Q: What does optB88-vdW//rev-vdW-DF2 give for AlCl3 on Al/Sc-terminated Al3Sc(111) (remark: the same calculation in rev-vdW-DF2 missed its lab check on binding energies)?
A: The harmonic free energy of adsorption at 10 Pa (200 °C) is -0.64 eV, the harmonic free energy of adsorption at 10 Pa (300 °C) is -0.41 eV and the harmonic free energy of adsorption at 10 Pa (400 °C) is -0.17 eV.

Q: What does r2SCAN+rVV10 give for the reaction RuO4 → RuO4 (which only trades O with the surface, and is left with no bond to it) on amorphous SiO2 with 4.1 × 10¹⁴ F atoms/cm² (1.45 nm² surface unit cell) (remark: not checked against measurements; a product has no bond to the surface, and might desorb; one patch of a glass that a learned potential made; other bonds change too; the slab has a lower form)?
A: The reaction energy (from the separated reactants to the adsorbed products) is -0.34 eV.

Task: estimate the RPBE//rev-vdW-DF2 result for SiHCH3* dissociation into SiCH3* and H* on the Si-terminated C49-TiSi2(021) surface (a < c < b).
Answer: activation barrier from the adsorbed reactant 0.24 eV

Q: What does PBE0-D3(BJ) give for the gas-phase reaction SiH2(NCMe) → SiH2 + MeCN (NCMe: acetonitrile) (remark: not checked against measurements)?
A: The bond dissociation enthalpy at 298 K is 109.5 kJ/mol and the reaction entropy at 298 K and 1 bar is 129 J/(mol K).

Task: estimate the r²SCAN result for a F–C defect pair (F_O–C_O) in c-In2O3 (charge -1, atom: F with 4 In at 2.20 to 2.66 Å and 2 O at 2.62 to 2.73 Å, part of the defect).
Answer: Bader charge of F (ground state) -0.82 e

Task: estimate the r²SCAN result for a vacancy of O in monoclinic HfO2 (P21/c) (on the O site with 4 Hf neighbours at a mean 2.20 Å, net spin 0 μB at charge 0 and 1 μB at charge -1) (remark: the host also self-traps holes; such values missed their lab check).
Answer: emission width at 0 K (hole capture at charge -1) 0.46 eV

Q: What does r2SCAN+rVV10 give for a coherent epitaxial Fe film on W(110) (3 atomic layers)?
A: The work function is 4.26 eV, the shortest distance from the first layer to substrate W is 2.57 Å, the Bader charge per atom of the first layer is -0.02 e, the magnitude of the top layer's Hirshfeld spin moment per atom is 3.09 μB and the top layer's d-band centre relative to the Fermi level is -1.14 eV.

Task: estimate the RPBE at r2SCAN's lattice result for a Ti–P defect pair (Ti_Si–P_Si) in beta-Si3N4 (C1 geometry, q = +1).
Answer: mean distance from P to 4 N neighbours (for the defect's P) 1.653 Å

Task: estimate the transition-state theory on rev-vdW-DF2//r2SCAN+rVV10 result for the etch step (*Si)2(*SiCl)SiCl → the surface without it + SiCl2(g) (SiCl2 leaving, with its neighbour's Cl; biaxially strained by -2%) on Si(100)-(2×1), with one Cl on each dimer atom (1.14 nm² cell) (remark: r2SCAN+rVV10 missed its lab check on barriers; for the first to leave a perfect terrace; the products lie above the transition state).
Answer: log10 of the rate constant of crossing the barrier in s⁻¹ (25 °C) -50.9, log10 of the rate constant of crossing the barrier in s⁻¹ (250 °C) -22.4 and log10 of the rate constant of crossing the barrier in s⁻¹ (600 °C) -7.1

Q: What does r2SCAN+rVV10 give for Mg in place of Ga paired with O in place of N at the 180° domain wall on (10-10) in wurtzite GaN (the zigzag inversion boundary IDB*, charge 0, defect at (0.333, 0.667, 0) and (0.333, 0.667, -0.5) of the non-polar parent's cell, one defect per 99 Å² of wall, wall moving held flat) (remark: not checked against measurements)?
A: The barrier for the wall to step through the defect (easier direction) is 3.238 eV, the barrier for the wall to step through the defect (harder direction) is 3.260 eV, the highest overall climb for the wall to pass the defect (easier direction) is 3.529 eV, the highest overall climb for the wall to pass the defect (harder direction) is 3.918 eV and the barrier for the same area of wall without the defect is 3.439 eV.

Task: estimate the ωB97M-V/SMD//B3LYP-D4 with 12 explicit outer waters and a learned potential's vibrations result for the aqueous conversion of [Cu(CHN4)(H2O)2] (T-shaped, singlet, ligand bound by 1 ring N) to [Cu(CHN4)(H2O)] (linear, singlet, ligand bound by 1 ring N) (balanced by liquid water; ligand, in any protonation state: tetrazolate) (remark: not checked against measurements; unsure by about 10 kJ/mol).
Answer: standard Gibbs energy change at 25 °C 8.0 kJ/mol

Task: estimate the CCSD(T)//PBE0-D3(BJ) result for the gas-phase reaction InMe2(OH) → InMe2 + OH (remark: not checked against measurements).
Answer: bond dissociation enthalpy at 298 K 392.8 kJ/mol

Q: What does ωB97M-V/C-PCM//B3LYP-D4 give for the aqueous cleavage of the Ge-Si bond of Ge(OH)3-SiH3 (a cluster model of SiGe) by F⁻ (3 further explicit waters, etchant at 1 mol/L, associative path) (remark: this method missed its lab check)?
A: The Gibbs energy of the reactant complex relative to the separated reactants (25 °C) is 11.1 kJ/mol, the Gibbs energy of the first transition state relative to the separated reactants (Ge-F forms, 25 °C) is 23.5 kJ/mol, the Gibbs energy of the first intermediate relative to the separated reactants (adduct, 25 °C) is 14.8 kJ/mol, the Gibbs energy of the second transition state relative to the separated reactants (Ge-Si breaks, 25 °C) is 125.6 kJ/mol, the Gibbs energy of the second intermediate relative to the separated reactants (with the bond broken and a new group on the center, 25 °C) is 119.7 kJ/mol and the Gibbs energy of the third transition state relative to the separated reactants (H transfer, 25 °C) is 120.9 kJ/mol.

Q: What does r2SCAN+rVV10 give for one H2 molecule in trigonally bonded (sp²) a-BN (saddle-point configuration at one amorphous cell's B7N7 ring bottleneck, nearest atom 1.66 Å from the center in the gas-free matrix, minimum penetrant–matrix distance H–N 1.98 Å) (remark: the glass is a bond-switching model; bonds of the glass change; for the intact gas, which may also react with the glass)?
A: The harmonic wavenumber of the guest with the glass held still (highest mode) is 4350 cm-1, the harmonic wavenumber of the guest with the glass held still (2nd highest mode) is 1020 cm-1, the harmonic wavenumber of the guest with the glass held still (3rd highest mode) is 620 cm-1, the harmonic wavenumber of the guest with the glass held still (4th highest mode) is 550 cm-1 and the harmonic wavenumber of the guest with the glass held still (5th highest mode) is 370 cm-1.

Q: What does PBE0-D3(BJ)/SMD//B3LYP-D4 with no outer waters and a literature proton hydration energy give for the aqueous equilibrium [Hf(OH)4(H2O)2] + NO3⁻ + H⁺ ⇌ [Hf(NO3)(OH)3(H2O)3] (ligand, in any protonation state: nitrate) (remark: not checked against measurements, and ωB97M-V/SMD's mean absolute error on binding constants is 8.1 log units)?
A: The log10 of the equilibrium constant at 25 °C is 1.8.

Task: estimate the r2SCAN+rVV10 result for the reaction Si-C + NH3 → Si-NH2 + H-C of one molecule with one Si-C bond in a-SiOCN (11 at.% H, Si40O40N18C10H14 supercell) (minimum from a search over such bonds) (remark: barely checked against measurements; the glass is a bond-switching model; probably about 0.2 eV too low, to judge by coupled cluster on molecules).
Answer: transition-state energy (relative to the free gas and the empty glass) 0.21 eV